Simulation summary

third transition structure for aqueous oxidation of the Ge-Sn bond in GeF3-SnH3 (GeSn cluster) by H2O2, 3 further explicit waters, etchant at 1 mol/L, multistep oxidation; at this point: Sn-O forms and Sn-O breaks / ωB97M-V/SMD//B3LYP-D4 / IAO charge on the central Ge atom 1.00 e / partial charge on the leaving tin from intrinsic atomic orbital analysis 1.08 e